## Sc4Mg3Ag (P4/mmm)
DFT (r2SCAN) results
imaginary part of the interband dielectric function at 0.5 eV: 41
imaginary part of the interband dielectric function at 0.75 eV: 25
imaginary part of the interband dielectric function at 1 eV: 18
imaginary part of the interband dielectric function at 1.25 eV: 18
imaginary part of the interband dielectric function at 1.5 eV: 19
imaginary part of the interband dielectric function at 2 eV: 16